compound; symmetry; case; functional; energy of formation [eV]
Ba1 Bi2 Mg2; P-3m1; neutral missing Mg atom, Mg-rich conditions; DFT (r2SCAN); 2.5
Al1 B1 N2; Pna2_1; neutral missing N atom, N-rich conditions; DFT (r2SCAN); 6.0
C3 Ti2 V2; C2/m; neutral missing C atom, C-rich conditions; DFT (r2SCAN); 2.1
ZnBe3Te4; R3m; neutral Zn vacancy, Zn-rich; r2SCAN+rVV10; 1.9